| Formula | System | Method | Remark | net Bader charge of the tungsten atom in the ground state [e] | W Bader charge (core-hole state, incl. hole charge) [e] |
|---|---|---|---|---|---|
| clean W(110) | surface W atom (bonded to 10 W, and to Al of the adsorbate; level with the adsorbate-free surface's top heavy atom; W-W 2.65 to 3.27 Å, W-adsorbate Al 2.66 Å; one of 2 alike) beside the adsorbed product of the step AlCl3 → AlCl2* + Cl*, 0.88 nm⁻² coverage | r²SCAN on r²SCAN+rVV10 geometries | the product may have lower forms | -0.38 | -0.99 |